DFT results

gaseous ScCl3(PMe3), name: trichloro(trimethylphosphine)scandium by ωB97X-D3(BJ) -> distance between the central Sc atom and a coordinating Cl atom 2.305 angstrom, scandium–phosphorus distance 2.606 angstrom, min ∠Cl-Sc-Cl 119 deg, ∠(Cl–Sc–Cl)_max 120 deg, smallest Cl–Sc–P valence angle 94 deg, largest angle subtended at Sc by Cl and P 95 deg